Within r2SCAN meta-GGA, Ta (space group Im-3m) is found to have a smallest tantalum–tantalum separation d_min of 2.86 Å.
Within r2SCAN meta-GGA, CaMgPt (space group Pnma) is found to have a shortest Mg–Pt distance of 2.72 Å and a shortest Ca–Pt distance of 3.05 Å.
Nb4VS8 (space group P63/mmc) was studied in r2SCAN meta-GGA, where its shortest V–S distance equals 2.44 Å and its shortest Nb–S distance equals 2.45 Å.
Ca2CoReO6 (space group P21/c) was studied in r²SCAN+U, where its shortest Re–O distance equals 1.88 Å, its shortest Co–O distance equals 2.05 Å and its shortest Ca–O distance equals 2.31 Å.
Zr3TiTe20 (space group Amm2) was studied in r²SCAN+rVV10, where its smallest tellurium–tellurium separation d_min equals 2.71 Å, its shortest Ti–Te distance equals 2.88 Å and its shortest Zr–Te distance equals 2.96 Å.
Within r²SCAN+rVV10, Bi2Se2S (space group Pnma) is found to have a shortest Bi–S distance of 2.70 Å and a shortest Bi–Se distance of 2.72 Å.
Within r2SCAN meta-GGA, ordered W0.5Mo2.5Al (space group P-4m2) is found to have a smallest molybdenum–molybdenum separation d_min of 2.47 Å, a shortest W–Mo distance of 2.49 Å and a shortest Mo–Al distance of 2.76 Å.
Within r²SCAN+U, delafossite silver nickelate (space group R-3m) is found to have a shortest Ni–O distance of 1.97 Å and a shortest Ag–O distance of 2.06 Å.
Within r2SCAN meta-GGA, Co8RhS8 (space group Fm-3m) is found to have a shortest Co–S distance of 2.11 Å and a shortest Rh–S distance of 2.40 Å.
Within r2SCAN meta-GGA, LaPt2B2C (space group I4/mmm) is found to have a shortest B–C distance of 1.48 Å, a shortest Pt–B distance of 2.28 Å and a shortest La–C distance of 2.75 Å.
Within r2SCAN meta-GGA, Bi12GeO20 (space group I23) is found to have a shortest Ge–O distance of 1.77 Å and a shortest Bi–O distance of 2.08 Å.
Within r2SCAN meta-GGA, LaV3O9 (space group P21/m) is found to have a shortest V–O distance of 1.63 Å and a shortest La–O distance of 2.46 Å.
Within r²SCAN+rVV10, KLiTe (space group P4/nmm) is found to have a shortest Li–Te distance of 2.85 Å and a shortest K–Li distance of 3.51 Å.
Within r2SCAN meta-GGA, auric oxide (Au2O3) (space group Fdd2) is found to have a shortest Au–O distance of 1.96 Å.
EuAgP (space group P63/mmc) was studied in r2SCAN meta-GGA, where its shortest Ag–P distance equals 2.53 Å and its shortest Eu–Ag distance equals 3.22 Å.
Within r²SCAN+rVV10, YPSe3S (space group P-1) is found to have a shortest P–S distance of 2.07 Å, a shortest P–Se distance of 2.16 Å and a shortest Y–S distance of 2.80 Å.